r2SCAN+D3(BJ) run on PdAgZn2 (Fm-3m), (110) facet, 6.5 Å thick finished: surface energy = 1.49 J/m²
HSE06 hybrid DFT run on BaSr2Zn (P4/mmm), (110) facet, 5.6 Å thick (remark: doubtful: it includes the strain energy of another functional's geometry) finished: surface energy = 0.35 J/m²
HSE06 hybrid DFT run on MgNi4P2 (R-3m), (11-20) facet, 9.4 Å thick (remark: doubtful: it includes the strain energy of another functional's geometry) finished: surface energy = 1.47 J/m²
r2SCAN+rVV10 run on TaNiP (Pnma), (100) surface, 6.0 Å film finished: surface energy = 2.89 J/m²
DFT (PBEsol) run on K2MgGeS4 (I-42m), (100) facet, 3.8 Å thick finished: surface energy = 0.27 J/m²
r2SCAN+SOC run on ZrCu2Ga (Fm-3m), (110) facet, 4.3 Å thick finished: surface energy = 1.65 J/m²
AM05 run on Tl2ZrF6 (P-3m1), (10-10) facet, 10.5 Å thick finished: surface energy = 0.10 J/m²
DFT (PBEsol) run on La3PdSn3Ge2 (P-62m), (10-10) facet, 13.2 Å thick (remark: doubtful: the reference from which the result counts may be unsound) finished: surface energy = 0.75 J/m²